Simulation summary

formula & system & functional & remark & log₁₀(r(TiN(100))/r(SiO$_2$)), T = 250 °C \\
\hline
bare TiN(100) versus amorphous SiO2 with 4.1 OH per nm² & initial uptake of MoCl5 after the inhibitor (tert-butyl)(dimethylamino)dimethylsilane (100 Pa; a layer with a one-molecule gap in each cell wherever it stays), precursor at 10 Pa & transition-state theory on r2SCAN+rVV10 (no better than guessing on published processes) & this method missed its lab check on sticking probabilities; first steps on ideal surfaces, not a film's selectivity; one patch of a glass that a learned potential made; the slab has a lower form; this approach missed its lab check on selectivity & 5.8 \\